First-principles data

Si vacancy (V_Si) near the interface of SiO2 with the polar basal faces of 4H-SiC, 0.7 Å into the 4H-SiC from interface 1, the Si face, (0001), of 4H-SiC against SiO2, at a site bonded to 3 C + 1 O; HSE06 (remark: one site in one model; the defect moves or rebonds away from this site); net spin moment (charge state +1): 1 μB; shortest distance across the vacancy, C-C (charge state +1): 1.55 Å; largest Hirshfeld spin of one atom, on C (charge state +1): 0.55 μB
hydroxylated monoclinic ZrO2(-111) with 4.5 bridging OH nm⁻², reaction O-H* + Mo(NtBu)2(NMe2)2 → O-Mo(NtBu)2(NMe2)* + HNMe2 (Mo(NtBu)2(NMe2)2 = bis(tert-butylimido)bis(dimethylamido)molybdenum), surface cell area 1.33 nm², p = 10 Pa; transition-state theory on HSE06-D3(BJ)//r2SCAN+rVV10 (remark: r2SCAN+rVV10 missed its lab check on sticking probabilities; a lower path may exist; includes a rearrangement of the surface); log10 of the net rate per site in s⁻¹, ignoring competing reactions (150 °C): 3.3; log10 of the net rate per site in s⁻¹, ignoring competing reactions (250 °C): 4.1; log10 of the net rate per site in s⁻¹, ignoring competing reactions (350 °C): 4.0; log10 of the net rate per site in s⁻¹, ignoring competing reactions (450 °C): 3.1